Crystal & Space group & Case & Functional & Remark & Result \\
\hline
WSeTe & P-6m2 & +1.5% biaxial strain in the (0001) plane & rev-vdW-DF2 & - & volume 24 Å³ per atom \\
Sc2InGaAl2N6 & C2 & at a pressure of 8 GPa & DFT-PBEsol & - & volume 10 Å³ per atom \\
NbSSe & - & freestanding sheet & GFN1-xTB (tight binding) & - & density of states within about 0.2 eV of the Fermi level 1.535 states/eV per atom; mean in-plane Young's modulus of the sheet 38.32 N/m \\
SrHfP2 & R-3m & at 0.5 GPa & revPBE & without LO-TO splitting & highest zone-center phonon frequency 320 cm⁻¹ \\
TiSi3O8 & R3m & sheared by +2.25% between the [0001] and [1-100] axes & DFT-PBE & - & hole mass (harmonic mean over directions) 1.454 m_e \\
In2AlPAs2 & Cm & at a pressure of 8 GPa & HSE06@PBE & - & computed band gap 1.8 eV \\
Hf2Nb3N5 & R-3m & at a pressure of 10 GPa & DFT (r2SCAN) & - & density of states within about 0.2 eV of the Fermi level 0.372 states/eV per atom \\
ordered Ge1.5Si1.5N4 & Pm & (001) biaxial strain, ε = -0.8% & DFT (r2SCAN) & - & energy relative to the unstrained cell 2.139 meV/atom; mean in-plane stress, positive in tension -3.458 GPa \\
Mg3Hg3Zn2Se8 & Cmm2 & - & DFT-PBEsol & - & bulk modulus 53 GPa \\
HfTiFe2H2 & Amm2 & (001) biaxial strain, ε = +0.8% & DFT-PBE & - & volume 10 Å³ per atom \\
VTaO4 & I41md & (001) biaxial strain, ε = +1% & DFT-PBEsol & - & lattice constant a 6.693 Å; lattice constant c 5.893 Å; density 7.445 g/cm³; mean distance to the nearest neighbour 1.978 Å; shortest distance from V to its first shell of neighbours 1.978 Å; longest distance from V to its first shell of neighbours 2.011 Å \\
In3GaAs2Sb2 & R3m & - & PET-OMat-S (machine-learned potential) & - & shear modulus (Hill average) 22.03 GPa; Young's modulus (Hill average) 56.38 GPa; elastic constant C11 75.88 GPa; elastic constant C12 28.73 GPa; elastic constant C13 22.91 GPa; elastic constant C33 83.26 GPa \\
ordered Mg0.75Zn0.25S & Pm-3m & - & HSE06@PBE & - & computed smallest direct gap 1.206 eV \\
NaHNb2O6 & R3 & - & SevenNet-0 (machine-learned potential) & without LO-TO splitting & highest zone-center phonon frequency 1375 cm⁻¹ \\
GeCuPF & P4/mmm & - & PET-MAD-S 1.6 (machine-learned potential) & - & bulk modulus 89 GPa \\
Hf3ZrS6Se2 & Cm & +1.2% biaxial strain in the (100) plane & PBE+D3(BJ) & - & computed smallest direct gap 0.600 eV \\